PBE+SOC predicts that KBiTi₂O₆ in Fm-3m (remark: doubtful) has an average electron effective mass of 0.34 m_e.

GGA-PBEsol predicts that La₂O₂Se (lanthanum oxyselenide) in P-3m1 (remark: doubtful) has an average electron effective mass of 0.84 m_e.

GGA-PBEsol gives Pb2SnTiO6 in P21/c (-1.5% biaxial strain in the (001) plane) (remark: doubtful) an average electron effective mass of 0.69 m_e.

revPBE gives ScBi₂FeO₆ in R3 (+3% biaxial strain parallel to (0001)) (remark: doubtful) an average electron effective mass of 4.05 m_e.

r²SCAN gives Cs4BaBr6 in R-3c (+2.4% uniaxial strain along [11-20]) an average electron effective mass of 0.40 m_e.

GLLB-SC predicts that ordered Cd₀.₅Zn₀.₅S in P3m1 has an average electron effective mass of 0.18 m_e.

GFN1-xTB (tight binding) gives ordered W₀.₂₅Mo₀.₇₅S₂ in Cm (remark: doubtful: it relaxed to a cell whose proportions differ from the given one's by over 8%) an average electron effective mass of 0.83 m_e.

GLLB-SC predicts that h-BN in P63/mmc (-2% biaxial strain in the (0001) plane) has an average electron effective mass of 0.67 m_e.

rev-vdW-DF2 predicts that GeSc₄Te₇ in P-3m1 (+1.6% biaxial strain parallel to (0001)) has an average electron effective mass of 0.65 m_e.

r²SCAN predicts that Ag₂TaAsO₆ in R-3 has an average electron effective mass of 0.46 m_e.

rVV10 gives Mg4ZrN4 in P-43m (+1.5% biaxial strain in the (001) plane, other dimensions held) an average electron effective mass of 0.36 m_e.

optB88-vdW gives GeSnS₂Se₂ in P3m1 (remark: doubtful: the gap is so narrow that the bands may be inverted) an average electron effective mass of 0.38 m_e.

r²SCAN gives Cs2LiScCl6 in R-3m (remark: doubtful) an average electron effective mass of 3.12 m_e.

r²SCAN gives rock-salt NaCl in Fm-3m an average electron effective mass of 0.40 m_e.

r²SCAN gives TiSiO₄ (titanium orthosilicate) in I4₁md (fixed GeSiO₄ cell) an average electron effective mass of 2.07 m_e.

LAK gives TiSiC₂ in P-4m2 an average electron effective mass of 0.53 m_e.